DFT results

When SiCl4 adsorbed on dried amorphous SiO2, with strained, exposed Si and 1.4 free OH per nm² (1.45 nm² cell, gas at 10 Pa) is calculated with transition-state theory on optB88-vdW//r²SCAN+rVV10 (remark: not checked against measurements; one patch of a glass that a learned potential made; the slab has a lower form), the common logarithm of the fraction of sites occupied by the intact molecule at equilibrium at 250 °C, disregarding reactions is -5.7.